Compound  Symmetry  Case  Theory  Remark  Electron effective mass [m_e]
Ba3HfZr2O9  No. 123  at 3 gigapascals  DFT-PBEsol  -  0.47
CsCdF2I  Pmmm  -  DFT-PBE  -  0.37
NaZnCO3F  P-6m2  -  DFT (r2SCAN)  -  0.45
AuScF4  No. 65  -  r2SCAN+D3(BJ)-ATM  -  0.75
Na2TaNbO6  C2  -  DFT-PBEsol  doubtful  2.45
TaNb2AsO10  No. 6  at 16 gigapascals  DFT-PBEsol  -  0.76
indium orthophosphate  No. 152  -  WC  -  0.54
yttrium sesquioxide  No. 11  under biaxial strain of +1.5% in the (010) plane  DFT-PBEsol  -  1.00
Na4AgCl5  No. 71  -1% axial strain in the [010] direction  DFT-PBE  -  0.45
WMo2S6  Cm  -  vdW-DF2  doubtful  0.63
zirconium orthogermanate  No. 115  -  LAK  -  0.31
Ta3SbO10  No. 6  -  DFT-PBE  -  0.62
CdZnPt2F12  No. 2  -  PBE+rVV10L  doubtful  2.16
Sc2InGaSe6  No. 146  under biaxial strain of +1% in the (0001) plane  rVV10  doubtful: the gap is so narrow that the bands may be inverted  0.44
zinc silicon nitride  No. 160  -  WC+SOC  -  0.22
chalcostibite-type copper antimony diselenide  -  under biaxial strain of +3% in the (001) plane  DFT (r2SCAN)  -  0.35
ZrTiCo2As2  No. 115  -  DFT-PBEsol  doubtful  2.05
PbTiO3  P4mm  -  PBE+SOC  doubtful  0.72
LuGe2TaO6  No. 225  -  mBJ  -  0.36
MgCdSn2O6  No. 146  +1% (0001) biaxial strain, out-of-plane dimension fixed  PBEsol+D3  -  0.21
defect chalcopyrite CdAl2S4  I-4  -  DFT-PBEsol  -  0.25
InGaO3  No. 148  -2.4% axial strain in the [1-100] direction  DFT-PBE  -  0.18
ScInGa2O6  No. 164  under +1.5% shear between [0001] and [1-100]  DFT (LDA)  -  0.28
Ta3NbO10  No. 38  +1.5% axial strain in the [100] direction  DFT-PBEsol  -  0.81